First-principles data

## Sc5AlN6 (C2/m), (100) surface, 14.2 Å film
PW91 results
E_vac − E_VBM: 3.20 eV

## wurtzite aluminum nitride (11-20), 6.2 Å slab
PBEsol results
E_surf: 2.41 J/m2

## boron phosphide (BP) (P63/mmc, hexagonal), 2D form, 3 layers thick
rVV10 results
effective mass of electrons: 0.06 m₀

## Ag4SeTe (Pc, monoclinic)
r²SCAN results
closest atom–atom distance: 2.720 Å

## K2TaNbO6 (P4/mmm, tetragonal), neutral V_O center (next to 2 Nb), periodic cell with 30 atoms
PBEsol results
average outward displacement of the defect's nearest neighbors: 0.176 Å
max. displacement of host atoms: 0.176 Å

## HfSn2Se6 (C2/m)
optB88-vdW results
average volume per atom: 27.1 A^3/atom

## Ta3TiC4 (Pm-3m, cubic), Mn_Ti center, 1-in-4 replacement
PBE results
cell parameter a: 4.442 Å
doped-site bond distance d_avg, averaged over the 6 nearest neighbours: 2.192 Å
per-atom volume change ΔV/V0: -0.387 %

## InAl3C3 (P-6m2, hexagonal), N_C center (5-fold site), 16.7% N-doped
LDA results
near-Fermi-level density of states (DOS, window half-width ≈ 0.4 eV): 0.209 states/eV per atom

## Pd2Pt2GeSi3 (Pm), neutral Pt vacancy (next to 2 Ge, 4 Pd and 4 Si), 32-atom cell, from the pure elements
r²SCAN results
remark: doubtful: it includes the strain energy of another functional's geometry
formation energy: 2.41 eV

## Sb4SeSTe4 (Pm, monoclinic), 2D form, 1L
optB88-vdW results
enthalpy of formation: -0.08 eV/atom

## rhombohedral molybdenum disulfide, 2D form, 5 layers thick
PET-OMat-S+D3(BJ) (machine-learned potential) results
cleaving energy: 0.50 J/m2

## fluorite-type platinum dialuminide (111) (Fm-3m, cubic), 13.6 Å slab
MS2 results
workfunction: 4.25 eV

## Cu3Se2 (Cmm2, orthorhombic), I_Se center (8-fold site), 1-in-12 replacement
PBEsol results
near-Fermi-level density of states (DOS, window half-width ≈ 0.4 eV): 0.448 states/eV per atom

## CoCuAl2 (010) (Pmc21, orthorhombic), 10.2 Å slab
vdW-DF-C09 results
remark: doubtful: it includes the strain energy of another functional's geometry
E_surf: 2.18 J/m2

## GeSi5N8 (I-4), O substituting for N (next to 1 Ge and 2 Si), 1 in 16
LAK results
remark: doubtful: it includes the strain energy of another functional's geometry
energy of substitution: 0.09 eV

## VNbO4 (Cmmm, orthorhombic)
PBEsol+U results
near-Fermi-level density of states (DOS, window half-width ≈ 0.4 eV): 0.370 states/eV per atom
near-EF spin polarization: 80.14 %
maximum site-projected spin moment: 1.752 μ_B

## BN (P3m1), Be substituting for B (site 1 of 2), under +1% of biaxial strain in the (0001) plane, 25% Be
rev-vdW-DF2 results
cell parameter a: 2.536 Å
c lattice constant: 6.459 Å
doped-site bond distance d_avg, averaged over the 3 nearest neighbours: 1.464 Å
per-atom volume change ΔV/V0: -0.296 %

## Nb2SSe3 (P3m1, trigonal), neutral V_Nb center (next to 6 Se), 24 atoms per supercell, pure elements as reference
r2SCAN+rVV10 results
remark: doubtful: it includes the strain energy of another functional's geometry
formation energy: 4.49 eV

## HfZrSe4 (P-3m1), under +1.5% of biaxial strain in the (0001) plane
rev-vdW-DF2 results
cell parameter a: 3.784 Å
c lattice constant: 12.25 Å

## Sb2SeSTe (Pm, monoclinic)
r2SCAN+D4 results
hole effective mass mh* harmonically averaged over directions: 0.308 m₀
mixing energy relative to Sb2Se2Te and Sb2S2Te in the R3m structure: 3.740 meV atom⁻¹

## InGaAlP3 (11-20) (P3m1, trigonal), 8.0 Å slab
WC results
remark: doubtful: it includes the strain energy of another functional's geometry
E_surf: 0.78 J/m2

## GeBi2Se2Te2 (R3m, rhombohedral), 2D form, 1L
HSE03 results
remark: doubtful
electron affinity: 5.51 eV

## W2MoCrN4 (010) (Cm, monoclinic), 4.2 Å slab
PBE results
workfunction: 3.96 eV

## TaCu (10-10) (R-3m, rhombohedral), 4.8 Å slab
PBE results
workfunction: 4.26 eV